DFT results

rock salt Zn0.67Mg0.33O with S on 4.17% of the anion sites, zero pressure, one Zn32Mg16O46S2 SQS by r2SCAN+rVV10 → V per cation 19.55 Å^3
Sr- and Mo-codoped o-ZrO2 (Pca2₁), Sr at 3.12% and Mo at 3.12% of the cation sublattice, zero stress, one Zr30SrMoO64 SQS supercell, coherent switching path through the t-phase by r2SCAN+rVV10 → cell volume per cation at the saddle point 34.41 Å^3, calculated Eg (at the transition state) 2.5 eV
zinc and zirconium co-doped GaN, hexagonal BN-like polymorph with planarity enforced, 8.33% and 8.33% of cation sites respectively, film constrained in plane to the (0001) net of the wurtzite phase, equibiaxial strain -2%, alloy modeled by one Ga40Zn4Zr4N48 SQS by r2SCAN+rVV10 → V per cation 22.68 Å^3, axial ratio 1.661, σ∥ (mean in-plane stress, tensile positive) -27.4 GPa
non-polar orthorhombic (Pbcn) HfO2 with Ti on 6.25% of the cation sites, clamped to the polar phase's (001) plane at +2% biaxial strain, in its own lowest orientation, one quasi-random Hf30Ti2O64 cell by r2SCAN+rVV10 → V per cation 37.37 Å^3, σ∥ (mean in-plane stress, tensile positive) 12.4 GPa